cubic InP (F4̄3m), interstitial C atom, charge state +2, free-carrier scattering neglected | r²SCAN + T-matrix and Boltzmann transport (remark: this method missed its lab check on dopants that give free carriers; the defect's scattering is probably a little low) | κ_lat(300 K) at a defect concentration of 1×10¹⁷ cm⁻³ 62.3 W/m·K | lattice component of the thermal conductivity at room temperature with 1 × 10¹⁸ defects per cm³ 52.4 W/m·K | k_L (300 K, defect conc. 1e19 cm⁻³) 32.4 W/m·K | phononic thermal conductivity at room temperature with 1 × 10²⁰ defects per cubic centimeter 14.7 W/m·K
wurtzite ZnO, vacancy–Ag defect pair (V_{O}–Ag_{Zn}), charge 0, spin 1/2, about Cs symmetry, nucleus: Ag with 3 O at 2.33 to 2.34 Å, part of the defect and with the most spin | PBEsol on HSE06 geometries (remark: this charge is never the stable one) | integrated spin magnetization in the atom's Voronoi volume 0.154 electrons
In-Ga-O in the amorphous phase (In:Ga at. ratio 2:1), In atom (bonded to 6 O; to 5 O without the defect; 3.93 Å from the defect) at interstitial H (charge -1; as H on metal; nearest metals In at 1.8 Å, In at 2.0 Å, Ga at 2.7 Å, In at 3.5 Å and In at 3.6 Å) | r2SCAN (remark: such values missed their lab check, which had only other elements; a learned potential made the glass; usually not the lowest form at this charge; includes a lasting rearrangement of the glass) | ¹¹⁵In quadrupole coupling C_Q (eQV_zz/h) 93 MHz | asymmetry parameter of the nuclear quadrupole interaction 0.21
amorphous SiO₂ surface with 4.1 OH groups per nm², band of the wag of CH2 bonded to C and N (one mode per cell) at the reacting site after the step (O)2Hf(NEtMe)2* + H2O → (O)2Hf(NEtMe)(OH)* + HNEtMe (earlier: Hf(NEtMe)4 binds at O-H and loses NEtMe as HNEtMe, then the grafted group loses NEtMe as HNEtMe to another O-H), 1.5 nm² supercell | r²SCAN+rVV10 (remark: not checked against measurements; one small patch, and a learned potential made the glass; the product may have lower forms) | IR band intensity per simulation cell (electric field along the surface normal) 0.0 km/mol
germanium dangling bond with three germanium neighbors after hydrogen addition, close to the interface of GeO₂ with Ge(001), Ge side of interface 2, d = 1.5 Å | HISS (remark: one site in one model; a lower structure may be missing; not checked against measurements) | E_b(H) at constant q = 0 (vs. free H atom, E_b > 0 means bound) 3.18 eV | BE relative to gas-phase atomic H (E_F − E_V = 0 in Ge, positive = favorable binding) 3.18 eV | dissociation energy to release a free H atom with the Fermi level at midgap of Ge (positive if bound) 2.99 eV | binding energy relative to an isolated H atom with the Fermi level at the Ge conduction band minimum (positive = bound) 2.53 eV
breaking of the silicon–oxygen bond of Si(OH)₃–OB(OH)₂, a molecular model of borosilicate glass, by H₃PO₄ together with the H₃O⁺ ion in water, extra explicit H2O: 3, etchant: 1 mol/L, preassociated, mechanism: associative | ωB97M-V/SMD//B3LYP-D4 (remark: this method missed its lab check) | relative free energy of the product complex (PC) at 25 °C, with the sum of the isolated reactants set to zero 25.1 kJ/mol
the aqueous cleavage of the Si-Si bond of SiH(OSiH3)(SiH3)-SiH3 (a cluster model of silicon's native oxide) by NH2O⁻, 3 further explicit waters, etchant at 1 mol/L, associative path | ωB97M-V/SMD//B3LYP-D4 (remark: this method missed its lab check) | ΔE‡_elec(gas) contribution to ΔG‡ (25 °C) 79.6 kJ/mol | continuum solvation contribution to ΔG‡ at 25 °C -8.7 kJ/mol | ZPE contribution to ΔG‡ at 25 °C -18.0 kJ/mol | thermal enthalpy contribution to the Gibbs free energy of activation at 25 °C -1.4 kJ/mol | entropic barrier −TΔS‡ at 25 °C 3.8 kJ/mol
β-Si₃N₄ (0001) surface without adsorbates, C atom (bonded to H and 2 C; C-C 1.36 to 1.42 Å; one of 2 alike) of intact adsorbed HfCp(NMe2)3, areal coverage of 0.67 per square nanometer | PBEsol ΔSCF on r²SCAN+rVV10 geometries (remark: its lab check passed, but had no case like this; the surface is metastable, as it has a lower form; partly dissociated, with a bond stretched by over 18%; at best metastable, as a reacted form is lower) | C 1s binding energy (referenced to the vacuum level of the adsorbate-free surface, calibrated to one measured line) 289.95 eV
interstitial H near the interface of Al2O3 on 4H-SiC(0001), 2.4 Å into the amorphous Al2O3 from interface 2, the C face, (000-1), of 4H-SiC against Al2O3, bonded to 1 O at charge +1, bonded to 2 Al at charge -1 | r2SCAN (remark: one site in one model; one charge is only metastable; the H stays a proton, with its electrons on the stack's own atoms; its depth differs with its charge; the same calculation in HSE06 missed its lab check) | trap energy E_T − E_V for the +1/0 transition, with E_V of 4H-SiC 3.51 eV | trap energy E_T − E_V for the 0/-1 transition, with E_V of 4H-SiC -0.88 eV
cubic Mo (Im3̄m), H_i at the ⟨100⟩ edge dislocation, b = ⟨100⟩, line direction ⟨011⟩, slip plane (011), defect spacing of 8.9 Å along the line | r²SCAN on PBEsol geometries (remark: this method missed its lab check in other metals) | binding energy to the dislocation (positive = attractive) 1.14 eV
ZrBr adsorbed on Si-terminated ZrSi2(021) (axes c < a < b) | rev-vdW-DF2 (remark: this method missed its lab check) | energy of formation from Zr(s), HBr(g) and H₂(g) -2.80 eV
hexagonal VN (P6̄m2), Os dopant on a vanadium site, chemical potentials bounded by the elemental phases or spontaneous vacancy formation, competing compounds not considered | optB86b-vdW on r²SCAN geometries (remark: not checked against measurements) | heat of solution of bulk osmium at the V-rich limit 3.72 eV | heat of solution of bulk osmium at the N-rich limit 0.99 eV